* Na2HfNbSi2O8(PO4) in Cc: DFT (r2SCAN) volumetric mass density 3.87 g cm⁻³, ΔE vs. competing phases 36 meV atom⁻¹, cohesion energy 6.15 eV atom⁻¹
* NaMgSiTeSe2 in C2/m: DFT (r2SCAN) V/N 25.4 Å3/atom
* Ba8Ta15TcO47F in P1: DFT (r2SCAN) elastic shear modulus 38 GPa, E-modulus 101 GPa
* Zr3Al in I4/mmm: derived from r2SCAN, and from the RPA on the lowest face (on RPBE's orbitals, with r2SCAN's relaxation) product of shear modulus and interatomic spacing divided by the surface energy in the random phase approximation 7.6
* Y4Bi2ScInS12 in C2/c: hybrid DFT (HSE06) V/N 25.2 Å3/atom
* Si in Pbam: r2SCAN+rVV10 volumetric mass density 2.29 g cm⁻³, cohesion energy 4.77 eV atom⁻¹; vs experiment: Si (phase not stated): density 2.33 g/cm³ (p+ diffused layer), cohesive energy 4.68 eV per atom (sublimation enthalpy)
* Cu5Sn4 in C2: DFT (r2SCAN) formation energy per atom 0.04 eV atom⁻¹
* NaGaSi2O6 in Pbcn: DFT (r2SCAN) elastic shear modulus 76 GPa, E-modulus 193 GPa
* Co2GeAs5 in P1, no spin: DFT (r2SCAN) V/N 17.3 Å3/atom
* Sc5Hg2B8 in Immm, (001) surface: DFT (r2SCAN) oxygen adsorption energy calculated with the r²SCAN functional -0.57 eV
* Pt2Ti5N4 in P-3m1, (01-14)-oriented surface: DFT (LDA) surface energy σ 1.72 J m⁻²
* U4Hf3P8 in R-3m: DFT (r2SCAN) volumetric mass density 8.96 g cm⁻³, cohesion energy 5.79 eV atom⁻¹, density of states at the Fermi level 0.365 per eV per atom
* Ba2BiO2(PO4) in Cmc21, element: O, temperature: 1200, vacancies: 0: PET-MAD corrected by r2SCAN, by classical dynamics (remark: an upper limit) log₁₀ O tracer diffusivity (or upper bound) in the defect-free crystal at 1200 K from MD with a DFT-corrected potential -7.33 cm²/s, log₁₀ of the MD-simulated 1200 K O ionic conductivity σ (defect-free lattice, DFT-corrected machine-learning potential, may be an upper limit) -1.73 S/cm
* Re5GeB2 in I4/mcm: DFT (r2SCAN) formation energy per atom 0.03 eV atom⁻¹
* SrMg2AlN3 in Pnnm: DFT (r2SCAN) volumetric mass density 3.69 g cm⁻³, ΔE vs. competing phases 67 meV atom⁻¹, cohesion energy 4.38 eV atom⁻¹
* Sr3Ga2O5Cl2 in I4/mmm: hybrid DFT (HSE06) theoretical bandgap energy 3.65 eV
* Ba2Ag2ZnO2Se2 in Cmce: DFT (r2SCAN) V/N 20.6 Å3/atom
* Ca3Mg5F16 in C2/c, (110)-oriented surface: r2SCAN+rVV10 surface energy σ 0.98 J m⁻²
* Ba5Sb4Te3 in C2/m: r2SCAN+rVV10 V/N 41.0 Å3/atom
* NdOsB4 in Pbam: DFT (r2SCAN) formation energy per atom -0.52 eV atom⁻¹
* TaPd17Zn7Al7 in F-43m: DFT (r2SCAN) magnetization M 0.00 μ_B/atom
* Ti2MnCo3 in R-3m: DFT (r2SCAN) elastic shear modulus 73 GPa, E-modulus 189 GPa
* Fe2Pt3Al in P-3m1, (0001)-oriented surface: DFT (r2SCAN) WF 4.90 eV
* Sr6Ge2OS in P21/c, (012)-oriented surface: DFT (r2SCAN) (remark: may be polar) surface energy σ 0.72 J m⁻²
* jacobsite (MnFe2O4): r2SCAN+U bulk modulus K 172 GPa; vs experiment: bulk modulus 185 GPa (spinel)
* In5RhTe3O18 in C2: hybrid DFT (HSE06) theoretical smallest direct band-gap energy E_g,dir 2.33 eV
* Sc2Os in Pnma, (201)-oriented surface: DFT (r2SCAN) surface energy σ 1.34 J m⁻²
* YIn15N16 in I-43m: r2SCAN+rVV10 volumetric mass density 6.75 g cm⁻³, ΔE vs. competing phases 38 meV atom⁻¹, cohesion energy 3.99 eV atom⁻¹
* W3Sb in P4/nmm: DFT (r2SCAN) weighted surface energy of the Wulff shape 0.30 J m⁻², surface area fraction of the dominant form on the equilibrium crystal shape 88 %, flatness of the equilibrium crystal shape 15.33, crystal elongation from the Wulff construction 1, sphericity of the Wulff shape 0.35
* GeOsSe in P21/c: r2SCAN+rVV10 elastic shear modulus 115 GPa, E-modulus 277 GPa
* LiNb2S4 in R-3m: optB86b-vdW theoretical bandgap energy 0.00 eV
* YAgZnAs2 in P3m1: hybrid DFT (HSE06) magnetization M 0.00 μ_B/atom